Simulation summary

ScPt2Sn (Cmcm); r2SCAN; average interband dielectric loss factor ε″ over the 800–2500 nm band: 34
Y5MgIn6 (Immm); r2SCAN; average interband dielectric loss factor ε″ over the 800–2500 nm band: 38
NiAlGe (P4/nmm); r2SCAN; average interband dielectric loss factor ε″ over the 800–2500 nm band: 16
Zr$_4$C$_2$S (R$\bar{3}$m); r2SCAN; average interband dielectric loss factor ε″ over the 800–2500 nm band: 31
Zr$_2$WPt (P4/mmm); r2SCAN; average interband dielectric loss factor ε″ over the 800–2500 nm band: 40
Zr$_3$GaCN (P$\bar{3}$m1); r2SCAN; average interband dielectric loss factor ε″ over the 800–2500 nm band: 35
Sc$_2$NiPd (P4/mmm); r2SCAN; average interband dielectric loss factor ε″ over the 800–2500 nm band: 9.5
SrLaRu$_2$Si$_2$ (P4mm); r2SCAN; average interband dielectric loss factor ε″ over the 800–2500 nm band: 18
NbFeRuZn (I$\bar{4}$m2); r2SCAN; average interband dielectric loss factor ε″ over the 800–2500 nm band: 50
Cu3Ag (P-1); r2SCAN; average interband dielectric loss factor ε″ over the 800–2500 nm band: 3.9
CoPtGa$_2$ (P4/mmm); r2SCAN; average interband dielectric loss factor ε″ over the 800–2500 nm band: 17
YNi2Al3 (Cmcm); r2SCAN; average interband dielectric loss factor ε″ over the 800–2500 nm band: 30